rock-salt magnesium monoxide(110) (film thickness 8.9 Å) was studied in PBE, where its VBM depth below vacuum equals 4.36 eV. Experimentally, MgO (Fm-3m) has an ionisation energy of 9.1 eV (UPS).
sodium lithium niobium oxide (NaLiNb<sub>2</sub>O<sub>6</sub>) (No. 146) was studied in PBEsol (remark: doubtful: it includes the strain energy of another functional's geometry), where its energy relative to the composition-weighted average of LiNbO<sub>3</sub> and NaNbO<sub>3</sub> in their R3c forms equals 15.23 meV atom⁻¹.
Within LDA, Ga<sub>2</sub>AsBi (No. 156) is found to have a ΔH<sub>f</sub> of -0.06 eV/atom.
Within rev-vdW-DF2, a sheet of orthorhombic germanium(II) sulfide (No. 62) (2 monolayers) (remark: doubtful) is found to have an energy of cleavage of 0.49 J/m^2.
Within PBEsol, Mg<sub>2</sub>Zn<sub>2</sub>SeTe<sub>3</sub> (No. 6) is found to have a harmonic average of the effective mass of holes over crystal directions of 0.280 m0, a Voigt–Reuss–Hill shear modulus of 16.63 GPa, a Young's modulus (Voigt–Reuss–Hill average) of 44.28 GPa and a maximum zone-centre phonon frequency ω<sub>max</sub> of the modelled cell of 294.3 cm-1.
TiNbO4 (Cmmm) was studied in RPBE (remark: doubtful), where its average DOS within approximately ±0.4 eV of the Fermi level equals 0.498 states/eV per atom.
Mg<sub>3</sub>FeSi<sub>2</sub>O<sub>8</sub> (No. 26) was studied in LAK, where its highest spin moment of any atom equals 3.669 μB.
InGaNAs(11-20) (No. 156) (film thickness 5.7 Å) was studied in LDA, where its conduction band minimum below the vacuum level equals 5.05 eV.
Within HSE06@PBE, the (001) surface plane of potassium sodium chloride (K<sub>4</sub>NaCl<sub>5</sub>) (No. 87) (film thickness 9.2 Å) is found to have a VBM depth below vacuum of 7.28 eV.
Within PBEsol, the (010) surface plane of strontium zinc silicide (SrZn<sub>2</sub>Si<sub>2</sub>) (No. 44) (film thickness 8.9 Å) is found to have a surface energy σ of 0.93 J/m^2.
lithium tantalum niobium oxide (Li<sub>6</sub>Ta<sub>2</sub>NbO<sub>6</sub>) (No. 162) was studied in PBE, where its average DOS within approximately ±0.4 eV of the Fermi level equals 0.173 states/eV per atom.
Si substituting for B in a sheet of AlBN2 (1 in 8) was studied in LDA, where its conduction band minimum below the vacuum level equals 2.84 eV.